DFT results

Au$_{4}$Mg$_{6}$Sr (P$\bar{6}$m2, #187) / r²SCAN / optical reflectivity R at 450 nm 71 % / optical reflectivity R at 550 nm 74 % / optical reflectivity R at 633 nm 74 % / optical reflectivity R at 650 nm 75 %
Au$_{2}$Mg$_{3}$RhY$_{3}$ (P$\bar{6}$2m, #189) / r²SCAN / optical reflectivity R at 450 nm 50 % / optical reflectivity R at 550 nm 59 % / optical reflectivity R at 633 nm 59 % / optical reflectivity R at 650 nm 58 %
AuLaSc (P4/nmm, #129) / r²SCAN / optical reflectivity R at 450 nm 48 % / optical reflectivity R at 550 nm 60 % / optical reflectivity R at 633 nm 57 % / optical reflectivity R at 650 nm 57 %
FePt$_{6}$Rh (P4/mmm, #123) / r²SCAN / optical reflectivity R at 450 nm 70 % / optical reflectivity R at 550 nm 70 % / optical reflectivity R at 633 nm 70 % / optical reflectivity R at 650 nm 70 %
CaGa$_{2}$Pt$_{2}$ (P4/nmm, #129) / r²SCAN / optical reflectivity R at 450 nm 55 % / optical reflectivity R at 550 nm 69 % / optical reflectivity R at 633 nm 69 % / optical reflectivity R at 650 nm 69 %
CoTiV$_{2}$ (Immm, #71) / r²SCAN / optical reflectivity R at 450 nm 55 % / optical reflectivity R at 550 nm 58 % / optical reflectivity R at 633 nm 60 % / optical reflectivity R at 650 nm 60 %
La2Cu4GaSn3 (P-4m2) / r²SCAN / optical reflectivity R at 450 nm 47 % / optical reflectivity R at 550 nm 50 % / optical reflectivity R at 633 nm 51 % / optical reflectivity R at 650 nm 51 %
As$_{2}$LaNi$_{3}$ (C2/m, #12) / r²SCAN / optical reflectivity R at 450 nm 44 % / optical reflectivity R at 550 nm 48 % / optical reflectivity R at 633 nm 48 % / optical reflectivity R at 650 nm 48 %
Ca$_{3}$CuPt$_{8}$ (R3m, #160) / r²SCAN / optical reflectivity R at 450 nm 54 % / optical reflectivity R at 550 nm 57 % / optical reflectivity R at 633 nm 61 % / optical reflectivity R at 650 nm 62 %
Ge$_{3}$La$_{2}$MgRh$_{4}$ (P$\bar{4}$m2, #115) / r²SCAN / optical reflectivity R at 450 nm 50 % / optical reflectivity R at 550 nm 52 % / optical reflectivity R at 633 nm 47 % / optical reflectivity R at 650 nm 47 %
CaCuGaSr (Amm2, #38) / r²SCAN / optical reflectivity R at 450 nm 53 % / optical reflectivity R at 550 nm 51 % / optical reflectivity R at 633 nm 63 % / optical reflectivity R at 650 nm 63 %
Ta3Nb2Au (P4/mmm) / r²SCAN / optical reflectivity R at 450 nm 51 % / optical reflectivity R at 550 nm 51 % / optical reflectivity R at 633 nm 60 % / optical reflectivity R at 650 nm 63 %
Ba$_{2}$Pd$_{4}$ScSn$_{3}$ (P$\bar{4}$m2, #115) / r²SCAN / optical reflectivity R at 450 nm 41 % / optical reflectivity R at 550 nm 52 % / optical reflectivity R at 633 nm 49 % / optical reflectivity R at 650 nm 51 %
LaW2Ge2C (P4/mmm) / r²SCAN / optical reflectivity R at 450 nm 41 % / optical reflectivity R at 550 nm 53 % / optical reflectivity R at 633 nm 51 % / optical reflectivity R at 650 nm 51 %
Ge$_{2}$NiTi (P4/nmm, #129) / r²SCAN / optical reflectivity R at 450 nm 53 % / optical reflectivity R at 550 nm 57 % / optical reflectivity R at 633 nm 53 % / optical reflectivity R at 650 nm 53 %
Au$_{6}$ScY$_{2}$ (C2/m, #12) / r²SCAN / optical reflectivity R at 450 nm 42 % / optical reflectivity R at 550 nm 48 % / optical reflectivity R at 633 nm 51 % / optical reflectivity R at 650 nm 51 %
Ge$_{2}$HfRh (Pbam, #55) / r²SCAN / optical reflectivity R at 450 nm 48 % / optical reflectivity R at 550 nm 48 % / optical reflectivity R at 633 nm 48 % / optical reflectivity R at 650 nm 47 %
Mo$_{6}$TaV (P4/mmm, #123) / r²SCAN / optical reflectivity R at 450 nm 59 % / optical reflectivity R at 550 nm 59 % / optical reflectivity R at 633 nm 60 % / optical reflectivity R at 650 nm 60 %
Al$_{2}$Ni$_{3}$Zn$_{2}$ (R$\bar{3}$m, #166) / r²SCAN / optical reflectivity R at 450 nm 42 % / optical reflectivity R at 550 nm 61 % / optical reflectivity R at 633 nm 69 % / optical reflectivity R at 650 nm 69 %
InNiTb (P$\bar{6}$2m, #189) / r²SCAN / optical reflectivity R at 450 nm 51 % / optical reflectivity R at 550 nm 56 % / optical reflectivity R at 633 nm 52 % / optical reflectivity R at 650 nm 52 %
AsLa$_{2}$Pt$_{6}$ (C2/m, #12) / r²SCAN / optical reflectivity R at 450 nm 47 % / optical reflectivity R at 550 nm 51 % / optical reflectivity R at 633 nm 55 % / optical reflectivity R at 650 nm 55 %
CrB-type strontium monogermanide / r²SCAN / optical reflectivity R at 450 nm 41 % / optical reflectivity R at 550 nm 44 % / optical reflectivity R at 633 nm 36 % / optical reflectivity R at 650 nm 35 %
NiZnSn (P4/nmm) / r²SCAN / optical reflectivity R at 450 nm 47 % / optical reflectivity R at 550 nm 49 % / optical reflectivity R at 633 nm 49 % / optical reflectivity R at 650 nm 48 %
LaRhZn (C2/m, #12) / r²SCAN / optical reflectivity R at 450 nm 50 % / optical reflectivity R at 550 nm 49 % / optical reflectivity R at 633 nm 54 % / optical reflectivity R at 650 nm 55 %
Ga$_{3}$IrMg$_{2}$ (R$\bar{3}$m, #166) / r²SCAN / optical reflectivity R at 450 nm 51 % / optical reflectivity R at 550 nm 62 % / optical reflectivity R at 633 nm 60 % / optical reflectivity R at 650 nm 60 %
Pt$_{3}$ScSi$_{4}$Y$_{2}$ (P$\bar{4}$m2, #115) / r²SCAN / optical reflectivity R at 450 nm 42 % / optical reflectivity R at 550 nm 48 % / optical reflectivity R at 633 nm 50 % / optical reflectivity R at 650 nm 49 %
Ge$_{2}$LaPd (Immm, #71) / r²SCAN / optical reflectivity R at 450 nm 48 % / optical reflectivity R at 550 nm 48 % / optical reflectivity R at 633 nm 51 % / optical reflectivity R at 650 nm 51 %
ordered NiGa$_{0.5}$Al$_{0.5}$ (P4/mmm, #123) / r²SCAN / optical reflectivity R at 450 nm 47 % / optical reflectivity R at 550 nm 36 % / optical reflectivity R at 633 nm 34 % / optical reflectivity R at 650 nm 34 %
IrLa$_{6}$P$_{2}$S$_{3}$ (C2/m, #12) / r²SCAN+rVV10 / optical reflectivity R at 450 nm 33 % / optical reflectivity R at 550 nm 29 % / optical reflectivity R at 633 nm 21 % / optical reflectivity R at 650 nm 19 %
OSc$_{2}$Sn$_{2}$Sr$_{2}$ (I4/mmm, #139) / r²SCAN / optical reflectivity R at 450 nm 40 % / optical reflectivity R at 550 nm 41 % / optical reflectivity R at 633 nm 39 % / optical reflectivity R at 650 nm 38 %
Al$_{2}$Pd$_{8}$Ta (C2/m, #12) / r²SCAN / optical reflectivity R at 450 nm 61 % / optical reflectivity R at 550 nm 57 % / optical reflectivity R at 633 nm 55 % / optical reflectivity R at 650 nm 55 %
La2C3 (I-43d) / r²SCAN / optical reflectivity R at 450 nm 23 % / optical reflectivity R at 550 nm 39 % / optical reflectivity R at 633 nm 45 % / optical reflectivity R at 650 nm 49 %